DD-PBE0 on HSE06 geometries gives the complex formed by a substitutional Ge impurity at the Si site and a substitutional Mg impurity at the Si site in β-silicon nitride (charge -1, spin 1/2, about Cs symmetry, nucleus: N with 1 Si at 1.73 Å, 1 Ge at 1.82 Å and 1 Mg at 2.00 Å, with the most spin) (remark: the sign means little, as η is near 1) a quadrupole coupling eQVzz/h of ¹⁴N of 4.61 MHz.

DD-PBE0 on HSE06 geometries predicts that B on Al's site next to C on N's site in wurtzite AlN (space group P63mc) (charge +2, spin 1/2, about Cs symmetry, nucleus: N with 1 B at 1.51 Å and 3 Al at 1.92 to 2.00 Å, 2.57 Å from the atom with the most spin, mean of 2 alike) (remark: the sign means little, as η is near 1) has a quadrupole coupling eQVzz/h of ¹⁴N of -1.21 MHz.

r²SCAN on HSE06 geometries predicts that the complex formed by Al on a lattice site and N on a lattice site in diamond (carbon) (charge +1, spin 1/2, about Cs symmetry, nucleus: N with 3 C at 1.50 to 1.51 Å and 1 Al at 1.76 Å, part of the defect, 2.9 Å from the atom with the most spin) (remark: probably depends on the cell's size) has a quadrupole coupling eQVzz/h of ¹⁴N of -5.49 MHz and a net spin on the atom (in its Voronoi cell) of 0.003 electrons.

r²SCAN on HSE06 geometries predicts that Be on B's site next to C on N's site in h-BN (space group P63/mmc) (at the measured lattice, charge 0, spin 1, about C2v symmetry, nucleus: N with 3 B at 1.44 to 1.46 Å, 2.4 Å from the atom with the most spin, mean of 2 alike) (remark: the ground state is unsure) has a quadrupole coupling eQVzz/h of ¹⁴N of 0.17 MHz and a net spin on the atom (in its Voronoi cell) of 0.082 electrons.

r²SCAN on HSE06 geometries gives the complex formed by a substitutional Al impurity at the Ga site and a substitutional Mn impurity at the Ga site in hexagonal gallium nitride (charge +1, spin 3/2, about C1 symmetry, nucleus: N with 1 Mn at 1.88 Å and 3 Ga at 2.00 to 2.01 Å, 1.88 Å from the atom with the most spin) a quadrupole coupling eQVzz/h of ¹⁴N of 1.16 MHz and a net spin on the atom (in its Voronoi cell) of -0.044 electrons.